Ta2O5(010) slab (Pmmn), 19.5 Å film
functional: DFT (PBEsol)
CBM depth below vacuum: 4.7 eV
lab value: Ta2O5 (phase not stated): electron affinity = 3.3 eV

ZrCaS3(010) slab (Pnma), 3.7 Å film
functional: HSE06@PBE
calculated electronic band gap: 3.4 eV

Ru3Co4 (C2/m), (100) surface, 8.2 Å film
functional: r2SCAN meta-GGA
remark: doubtful: it includes the strain energy of another functional's geometry
surface formation energy: 2.9 J/m²

AlGaO3 (R3c), Ge_Al center, 1 in 8
functional: DFT (PBEsol)
energy of substitution: 5.9 eV

C49 TiSi2 (Cmcm), (001) surface, 5.3 Å film
functional: DFT (PBEsol)
E_vac − E_F: 4.5 eV
lab value: TiSi2 (Fddd): work function = 3.95 eV

IrRu (P-6m2), Vac_Ir^{0} center, 36-atom cell
functional: DFT (PBEsol)
mean radial displacement of the defect's first coordination shell (positive outward): -0.038 Å
largest displacement of a host atom: 0.051 Å

CsCl (Pm-3m), Se_Cl center, 1 in 16
functional: DFT-LDA
net spin magnetisation per cell: 1 Bohr magnetons
largest single-site spin moment (m_max): 0.342 Bohr magnetons

calcite-type ScBO3 (R-3c), Ge_B center, 1 in 8
functional: r²SCAN+rVV10
net spin magnetisation per cell: 1 Bohr magnetons
largest single-site spin moment (m_max): 0.367 Bohr magnetons

hexagonal SnTi3(0001) slab, 7.0 Å film
functional: DFT (PBEsol)
avg. NN distance r_NN: 2.836 Å
film thickness t from the outermost nuclear positions: 5.187 Å
minimum nearest-neighbour distance: 2.814 Å

MgZn2O3 (Immm), (001) surface, 9.0 Å film
functional: rigid-ion Morse (force field)
surface formation energy: 2.0 J/m²

Ti2CN (Pmmn)
functional: DFT (PBEsol)
electronic density of states near the Fermi level (within about 0.4 eV): 0.277 states/eV per atom

NbYSe6, two-dimensional crystal
functional: DFT (PBEsol)
a: 3.590 Å
unit-cell parameter b: 5.257 Å
avg. NN distance r_NN: 2.584 Å
thickness t measured between outermost atomic centres: 6.785 Å
average bond length from Y to its 8 closest atoms: 2.870 Å

h-ScN (P63/mmc), C substituting for N, 1 in 16
functional: DFT-LDA
remark: doubtful: it includes the strain energy of another functional's geometry
energy of substitution: 5.0 eV

CuAu3 (Pm-3m)
functional: PBE+D3
electronic density of states near the Fermi level (within about 0.2 eV): 0.317 states/eV per atom

WNbS2Se2 (P-6m2), S_Se^{0} center, 24-atom cell
functional: rev-vdW-DF2
mean radial displacement of the defect's first coordination shell (positive outward): -0.026 Å
largest displacement of a host atom: 0.026 Å

GaTl2La3Mg3 (P-6)
functional: DFT (PBE)
bulk modulus K: 47 GPa

L12 Zn3Ti(111) slab (Pm-3m), 6.7 Å film
functional: revPBE
electronic density of states near the Fermi level (within about 0.2 eV): 1.039 states/eV per atom

Cd5MgTe6 (P3m1), Cu_Cd center (site 4 of 5), 1 in 15
functional: r2SCAN meta-GGA
energy of substitution: 1.5 eV

Sn4Cu2AuCo (P3m1)
functional: WC
electronic density of states near the Fermi level (within about 0.4 eV): 0.440 states/eV per atom

InAlN2 (R3m), Zn substituting for In, 1 in 7
functional: DFT (PBEsol)
remark: doubtful: the moment doesn't fit the electron count, so bands are partly filled on this k-mesh
net spin magnetisation per cell: 0.543 Bohr magnetons
largest single-site spin moment (m_max): 0.072 Bohr magnetons

CoMnAs (P-62m)
functional: MACE-MPA-0 (machine-learned potential)
elastic stiffness constant C44: 54.97 GPa
maximum phonon frequency at Γ (simulation cell): 275.2 1/cm

Rh3Ru (Pm-3m)
functional: r2SCAN meta-GGA
V/N: 14 Å³ per atom

Co, (111)-cut slab, about 10 Å thick, with Cu for the outermost Co
functional: DFT-LDA
E_vac − E_F: 5.4 eV

Sn3GeSi2 (P3m1), Vac_Sn^{0} center (next to 3 Ge and 1 Sn), 24-atom cell, from the pure elements
functional: DFT (PBE)
remark: doubtful
E_form: 2.1 eV